DFT results

Compound, Symmetry, Case, Functional, Remark, Result
tetragonal ScRhPd2, "P4/mmm, #123", -, LDA, -, D(E) averaged from about 0.2 eV below to about 0.2 eV above EF 0.997 states/eV per atom; ⟨vF⟩ 3.426 10⁵ m/s
tetragonal ZrZnGa2, "P4/mmm, #123", -, BEEF-vdW, -, D(E) averaged from about 0.2 eV below to about 0.2 eV above EF 0.280 states/eV per atom; ⟨vF⟩ 8.040 10⁵ m/s
orthorhombic Ag4Zn2InGa, "Cmmm, #65", -, BEEF-vdW, -, D(E) averaged from about 0.2 eV below to about 0.2 eV above EF 0.314 states/eV per atom
HfV3Si2C2, P3m1, -, r2SCAN+SOC, -, D(E) averaged from about 0.2 eV below to about 0.2 eV above EF 0.484 states/eV per atom
trigonal Mo2RhS2Se4, "P3m1, #156", -, r2SCAN, -, D(E) averaged from about 0.2 eV below to about 0.2 eV above EF 0.263 states/eV per atom
orthorhombic Cu5Ga, "Cmmm, #65", -, LDA, -, D(E) averaged from about 0.2 eV below to about 0.2 eV above EF 0.311 states/eV per atom
tetragonal HfNiSi, "P4/nmm, #129", -, HSE06, -, D(E) averaged from about 0.2 eV below to about 0.2 eV above EF 0.335 states/eV per atom; Hill shear modulus 94.32 GPa; Young's modulus (Voigt–Reuss–Hill average) 239.3 GPa; elastic stiffness coefficient c11 273.5 GPa; elastic stiffness coefficient c12 96.45 GPa; elastic stiffness coefficient c13 122.6 GPa
tetragonal CaTi2Ir2, "I4/mmm, #139", at a pressure of 5 GPa, r2SCAN+SOC, -, D(E) averaged from about 0.2 eV below to about 0.2 eV above EF 0.658 states/eV per atom
WAlO4, Cmmm, +2.4% biaxial strain in the (010) plane, r2SCAN, -, "D(E) averaged from about 0.2 eV below to about 0.2 eV above EF 0.165 states/eV per atom; energy relative to the unstrained structure 20.43 meV/atom; average in-plane normal stress (+ tensile, − compressive) 13.10 GPa"
tetragonal BaNi2Si2N, "I4/mmm, #139", -, r2SCAN+rVV10, -, D(E) averaged from about 0.2 eV below to about 0.2 eV above EF 0.419 states/eV per atom
cubic ScNbCo4, "F-43m, #216", +2% biaxial (110) strain at constant perpendicular cell length, rMS-RPBEl, -, "D(E) averaged from about 0.2 eV below to about 0.2 eV above EF 1.332 states/eV per atom; energy relative to the unstrained structure 13.78 meV/atom; average in-plane normal stress (+ tensile, − compressive) 8.539 GPa"
tetragonal CuNiSb, "P4/nmm, #129", -, PBEsol, -, D(E) averaged from about 0.2 eV below to about 0.2 eV above EF 0.595 states/eV per atom; Hill shear modulus 43.65 GPa; Young's modulus (Voigt–Reuss–Hill average) 117.2 GPa; elastic stiffness coefficient c11 179.9 GPa; elastic stiffness coefficient c12 70.80 GPa; elastic stiffness coefficient c13 101.4 GPa
rhombohedral Nb2Mo3, "R-3m, #166", at a pressure of 6 GPa, LDA, -, D(E) averaged from about 0.2 eV below to about 0.2 eV above EF 0.575 states/eV per atom
orthorhombic MnCo2Pb3, "Cmmm, #65", -, HSE06, -, D(E) averaged from about 0.2 eV below to about 0.2 eV above EF 0.280 states/eV per atom; spin polarisation near the Fermi level 18.42 %; highest spin magnetic moment among all atomic sites 4.236 Bohr magnetons
trigonal Cu2Ag, "P-3m1, #164", -, MS-PBEl, doubtful, D(E) averaged from about 0.2 eV below to about 0.2 eV above EF 0.336 states/eV per atom
rhombohedral PdSiF6, "R-3m, #166", -, MS0, doubtful: it relaxed to a cell whose proportions differ from the given one's by over 8%, D(E) averaged from about 0.2 eV below to about 0.2 eV above EF 1.377 states/eV per atom
hexagonal BaPdP, "P6_3/mmc, #194", -, EV93, doubtful, D(E) averaged from about 0.2 eV below to about 0.2 eV above EF 0.615 states/eV per atom
trigonal Zr2Au4ZnAl, "P-3m1, #164", -, r2SCAN, -, D(E) averaged from about 0.2 eV below to about 0.2 eV above EF 0.425 states/eV per atom
Ta2NbSi, Ama2, -1% biaxial strain in the (010) plane, PBEsol, -, "D(E) averaged from about 0.2 eV below to about 0.2 eV above EF 1.095 states/eV per atom; energy relative to the unstrained structure 3.325 meV/atom; average in-plane normal stress (+ tensile, − compressive) -3.415 GPa"
Bi2SbS, R-3m, -, r2SCAN, -, D(E) averaged from about 0.2 eV below to about 0.2 eV above EF 0.537 states/eV per atom; ⟨vF⟩ 9.528 10⁵ m/s
orthorhombic Ga3AlAsBi3, "Pmm2, #25", -, HSE06, -, D(E) averaged from about 0.2 eV below to about 0.2 eV above EF 0.011 states/eV per atom
cubic PtAg3, "Pm-3m, #221", -, rVV10, -, D(E) averaged from about 0.2 eV below to about 0.2 eV above EF 0.320 states/eV per atom; ⟨vF⟩ 8.926 10⁵ m/s
Nb3W, Pm-3n, +2.25% shear strain between [001] and [110], PBEsol, -, D(E) averaged from about 0.2 eV below to about 0.2 eV above EF 1.203 states/eV per atom; energy relative to the unstrained structure 0.043 meV/atom; shear stress 0.150 GPa
hexagonal SrCu2, "P6/mmm, #191", with the lattice vectors of SrZn2, HSE06, -, D(E) averaged from about 0.2 eV below to about 0.2 eV above EF 0.328 states/eV per atom; ⟨vF⟩ 8.182 10⁵ m/s